cesium lithium tungstate in I4̄, #82 by PBE0 => calculated smallest direct gap 7.021 eV
Mg₂O₇SrTi₂ in Cm, #8, Cm order with 50% unlike pairs by PBEsol (remark: doubtful: it relaxed to a cell whose proportions differ from the given one's by over 8%) => formation energy -2.93 eV/atom
MoCo2 in I41/amd, on the lattice of TaCo2 by r2SCAN => calculated band gap 0.00 eV
Al₃CuNi in Imm2, #44 by PET-OMat-S (machine-learned potential) (remark: doubtful: it relaxed to a cell whose proportions differ from the given one's by over 8%) => bulk modulus 121 GPa
Cd₃Se₃Sn₂Te₂ in R3̄m, #166, on the lattice of Sn2Ge3Se3Te2 by HSE06 => calculated band gap 0.00 eV
Au₃CuIn₂Sn₃ in P3m1, #156 by PBEsol => lowest optical phonon at the zone centre (negative if imaginary) 11.23 cm⁻¹
AlGaYZn₂ in Pmm2, #25 by r2SCAN => volume 18.0 Å³/atom
MoNi₂Ru₃ in Amm2, #38, -1% uniaxial strain along [100] by PBEsol => calculated band gap 0.00 eV
tungsten mononitride in P6₃mc, #186 by RPA@r²SCAN => energy relative to the Pnma structure 218.8 meV/atom
BeCd₃Se₄ in R3m, #160 by PET-MAD-S 1.6 (machine-learned potential) => shear modulus (Hill average) 17.30 GPa, Young's modulus (Hill average) 46.72 GPa, elastic constant C11 71.00 GPa, elastic constant C12 39.66 GPa, elastic constant C13 36.52 GPa, elastic constant C33 106.1 GPa
LN-type zinc metatitanate by HSE06 => calculated smallest direct gap 4.569 eV; vs measured: ZnTiO3 (R-3): band gap = 3.1 eV
ordered GaAs₀.₅Sb₀.₅ in R3m, #160, +2% biaxial strain in the (10-10) plane by LDA => density of states within about 0.2 eV of the Fermi level 0.035 states/eV per atom